Computed values

Crystal & Space group & Case & Method & Remark & Result \\
\hline
reaction Ir(C2H4)2(acac)(g) + 16 H2O(g) → Ir(s) + 9 CO2(g) + 47/2 H2(g) & - & acac: acetylacetonate & CCSD(T) with measured sublimation enthalpies & - & 298 K reaction enthalpy 6.55 eV \\
the second transition state in the aqueous oxidation of the Si-Si bond of SiH(OSiH3)(SiH3)-SiH3 (a cluster model of silicon's native oxide) by HO2⁻ & - & 3 further explicit waters, etchant at 1 mol/L, multistep oxidation; at this point: Si-O forms, Si-Si breaks, O-O breaks and H transfer & ωB97M-V/SMD//B3LYP-D4 & - & Wiberg bond index of the Si–Si bond to the leaving group 0.69; net atomic charge of the silicon centre from intrinsic atomic orbitals 0.88 e; IAO charge on the leaving Si 0.27 e \\
monoclinic Ga$_2$O$_3$ & - & C in an interstitial position, charge +3, spin 1/2, about Cs symmetry, nucleus: Ga with 6 O at 1.91 to 2.11 Å, 4.84 Å from the atom with the most spin, mean of 2 alike & r²SCAN on HSE06 geometries & this charge is never the stable one; the isotropic part lacks core polarization; in a test radical the isotropic part was over 25% off the all-electron value & isotropic hf interaction constant a of ⁶⁹Ga 22.3 MHz; anisotropic part (A∥ − a$_{iso}$)/2 of the ⁶⁹Ga hyperfine interaction 0.80 MHz \\
gaseous SnMe2(vinyl) & - & name: dimethyl(vinyl)tin & ωB97M-V//ωB97X-D3(BJ) & - & Sn 5p contribution to the orbital occupied by the extra electron at the optimized anion geometry 53 %; Sn 5s contribution to the orbital occupied by the extra electron at the optimized anion geometry 23 %; C 2p contribution to the orbital occupied by the extra electron at the optimized anion geometry 13 %; H 1s contribution to the orbital occupied by the extra electron at the optimized anion geometry 6 %; r$_{rms}$ (added-electron orbital, anion at its optimized geometry) 2.1 Å \\
gas-phase reaction GaCl2(acac) → GaCl2 + acac & - & acac: acetylacetonato & r²SCAN-D4//PBE0-D3(BJ) & not checked against measurements & bond-breaking enthalpy at 298 K 424.1 kJ mol⁻¹ \\
α-quartz O$_2$Si & - & C in an interstitial position, ground-state structure at each charge state q & DD-r²SCAN & not checked against measurements & charge-state transition level (−/2−) referenced to the VBM 8.82 eV; pressure derivative of the (-1/-2) level position above the valence-band maximum 1 meV/GPa; pressure derivative of the (-1/-2) level depth below the conduction-band minimum 128 meV/GPa \\
Ru(C6H6)(chd) adsorbed on Ru(0001) & - & chd: 1,3-cyclohexadiene & detailed balance with unit sticking on optB88-vdW//rev-vdW-DF2 & the same calculation in rev-vdW-DF2 missed its lab check on binding energies & log₁₀ of the desorption rate coefficient in s⁻¹ at 200 °C 0.1; log₁₀ of the desorption rate coefficient in s⁻¹ at 300 °C 3.1; log₁₀ of the desorption rate coefficient in s⁻¹ at 400 °C 5.1 \\
amorphous In2O3 & - & O atom (bonded to 4 In; 3.92 Å from the defect) at interstitial H (charge -1; as H on metal; nearest metals In at 1.8 Å, In at 2.0 Å, In at 2.5 Å, In at 3.3 Å and In at 3.7 Å) & r2SCAN & not checked against measurements; a learned potential made the glass; usually not the lowest form at this charge; without the cell's charged background, about 0.2 eV higher per unit of positive charge; with the core hole its sign may differ & initial-state O 1s core-level binding energy shift relative to the O average in the defect-free film 0.52 eV; initial-state O 1s core-level binding energy shift relative to the same atom in the defect-free structure 0.04 eV \\
model 4 of a 4H-SiC slab with SiO$_2$-covered polar surfaces & - & C atom (bonded to 4 Si at 1.85 to 1.90 Å; 2.6 Å from the defect's centre; 1.4 Å into the 4H-SiC from the interface at the Si face (0001) of 4H-SiC) at a C dangling bond (backed by three Si, a C adatom on the hollow site) (charge 0; spin moment 1 μB; 0.4 Å into the amorphous SiO2 from the interface at the Si face (0001) of 4H-SiC) in a stack & PBEsol ΔSCF on HSE06 geometries & atoms' shifts narrowly missed their lab check; one small model of the interface & C 1s ΔBE (initial-state part, ref. mean BE inside 4H-SiC without the defect) -0.24 eV; final-state contribution to the C 1s core-level shift relative to the mean line inside defect-free 4H-SiC 0.04 eV \\
gaseous Zr(N(CH3)2)F3 & - & - & ωB97X-D3(BJ) & - & permanent dipole moment 3.06 D \\
I adatom layer on TiN(100) terminated by both N and Ti atoms & - & surface cell area 1.07 nm² & optB88-vdW//rev-vdW-DF2 & not checked against measurements & ΔE$_f$ per adsorbate at 6.5 nm^-2 vs. I2(g), mean -1.49 eV; ΔE$_f$ per adsorbate at 7.5 nm^-2 vs. I2(g), mean -1.37 eV; ΔE$_f$ per adsorbate at 8.4 nm^-2 vs. I2(g), mean -1.22 eV \\
H-transfer step from adsorbed CH$_3$CH(CH$_2$)OH to the Co(0001) surface, CH$_3$CH(CH$_2$)OH* → CH$_3$CH(CH)OH* + H* & - & - & harmonic transition-state theory on RPBE//rev-vdW-DF2 & - & log10 of the forward rate constant in s⁻¹ at 200 °C 8.0; log10 of the forward rate constant in s⁻¹ at 300 °C 8.9; log10 of the forward rate constant in s⁻¹ at 400 °C 9.5; log10 of the reverse rate constant in s⁻¹ at 300 °C, per site at unit coverages 7.8 \\
macedonite (O$_3$PbTi) & - & As in an interstitial position & DD-RSH-CAM & a lower state may be missing; this method missed its lab check & charge-state transition level (3+/−) referenced to the VBM 2.53 eV; charge-state transition level (3+/−) under the CBM 1.35 eV \\
the Σ83 (735)[11-2] symmetric tilt grain boundary in fluorite CoSi2 & - & - & r²SCAN + Landauer transport & this method missed its lab check on pure metals' clean boundaries; may depend on the cell's size & area-specific resistance 1.62 fΩ m²; mean electron reflectivity 56.8 %; Landauer conductance per unit area 0.3508 ×10¹⁵ S/m² \\
gas-phase electron-impact dissociative ionization FeH$_2$(CO)$_2$ + e⁻ → FeH$_2$(CO)⁺ (rearranged) + CO + 2e⁻ & - & - & B2GP-PLYP-D3(BJ)//ωB97X-D3(BJ) & not checked against measurements & thermochemical onset at 0 K 7.78 eV \\
dissociation of cyclo[CH$_2$CH$_2$CH$_2$CH$_2$CH$_2$]* into cyclo[CH$_2$CH$_2$CH$_2$CH$_2$CH]* and H* on the Si-terminated IrSi(011) surface (axes b < a < c) & - & - & harmonic transition-state theory on RPBE//rev-vdW-DF2 & the reactant is unbound in this method, so this means little & log10 of the forward rate constant in s⁻¹ at 200 °C 1.3; log10 of the forward rate constant in s⁻¹ at 300 °C 3.2; log10 of the forward rate constant in s⁻¹ at 400 °C 4.5 \\
gaseous Ru(CO)3 & - & name: tricarbonylruthenium & ωB97M-V//ωB97X-D3(BJ) & - & Ru 4d contribution to the orbital occupied by the extra electron at the optimized anion geometry 35 %; C 2p contribution to the orbital occupied by the extra electron at the optimized anion geometry 29 %; O 2p contribution to the orbital occupied by the extra electron at the optimized anion geometry 12 %; C 2s contribution to the orbital occupied by the extra electron at the optimized anion geometry 11 %; share of the attached electron's orbital in the relaxed anion not accounted for by the isolated atoms' occupied shells 10 %; r$_{rms}$ (added-electron orbital, anion at its optimized geometry) 1.9 Å \\
H-covered GaN(0001)-2×2 with N adatoms & - & reaction AlCH3(g) → AlCH3* (adsorption of a growth species), 1.05 nm² cell & ωB97M-V//r²SCAN+rVV10 & not checked against measurements; a bond of the slab itself opens; includes a rearrangement of the surface & adsorption energy E$_{ad}$ (more negative means stronger binding) -3.18 eV \\
monoclinic HfO$_2$ & - & C on the O site neighboring H in an interstitial position, on O bonded to 3 Hf at 2.08 Å on average, magnetization 0 μB per cell at charge +3 and 1 μB per cell at charge +2, not the lowest-energy form at charge +3 & HSE06 + one-dimensional multiphonon theory & it has rearranged away from the named sites; one charge is never the lowest (negative U); the carrier changes its orbital on the way; one vibration describes it poorly; from an extrapolated curve; near or past the s-wave limit, so it only shows fast capture; such values missed their lab check badly, and real capture can be far faster & electron-capture cross section of the +3 charge state at 300 K, direct multiphonon process 4.9e-14 cm²; electron-capture cross section of the +3 charge state at 150 K, direct multiphonon process 7.3e-14 cm²; electron-capture cross section of the +3 charge state at 450 K, direct multiphonon process 4.2e-14 cm²; nonradiative electron capture coefficient at 300 K, direct multiphonon emission, for a center initially in charge state +3 4.6e-07 cm³/s; E$_a$ of the electron capture cross section around 300 K, defect initially in charge state +3 -0.01 eV \\
tetragonal B$_2$Mo$_2$Ta & #127 & - & r2SCAN & - & a-axis length 6.091 Å; c-axis lattice parameter 3.172 Å \\
CH$_3$C(CH$_3$)N on the Al/Ni-terminated (110) surface of NiAl & - & - & rev-vdW-DF2 & this method missed its lab check & formation energy w.r.t. CH$_4$(g) + NH$_3$(g) + H$_2$(g) 2.04 eV \\
Si(100)-(2×1) with the dangling bond of every dimer atom saturated by one H & - & Si atom (in Cl2HSi; bonded to H and 2 Cl, and to Si of the surface) of the adsorbed product of the step Si-H* + SiHCl3 → Si-SiHCl2* + HCl, coverage 0.85 × 10¹⁴ cm⁻² & HSE06 ΔSCF on r²SCAN+rVV10 geometries & not checked against measurements; the product may have lower forms & Si 2p3/2 XPS chemical shift with respect to Si bound to H and 3 Cl in gas-phase SiHCl$_3$ -3.14 eV \\
a-Al$_2$O$_3$ with F at an areal density of 7.2 × 10¹⁴ cm⁻² & - & etch step HBr(g) → Br (on 1 Al) + H (on 1 O) (HBr splitting its H-Br bond, starting over Al and O), 1.11 nm² surface cell & HSE06-D3(BJ)//r²SCAN+rVV10 & one patch of a glass that a learned potential made; the surface is metastable, as it has a lower form & calculated HOMO–LUMO gap of the thin slab before the step, including surface states 5.53 eV; highest occupied level of the slab relative to the vacuum level before reaction -9.28 eV; vacuum-aligned LUMO level of the starting slab -3.74 eV; calculated thin-slab bandgap (transition state, surface states included) 5.31 eV \\
amorphous indium gallium zinc oxide with an atomic ratio of In:Ga:Zn = 3:1:2 & - & O atom (bonded to 2 In and 1 Zn; 3.18 Å from the defect) at an O vacancy holding one H (charge +1; as H on metal; the missing O was bonded to 4 In; nearest metals In at 2.0 Å, In at 2.3 Å, In at 2.4 Å, In at 2.4 Å and In at 3.4 Å) & r2SCAN & such values missed their lab check; a learned potential made the glass; the structure isn't a minimum in HSE06; includes a lasting rearrangement of the glass & NQCC C_Q for ¹⁷O 4.90 MHz; quadrupolar asymmetry 0.42 \\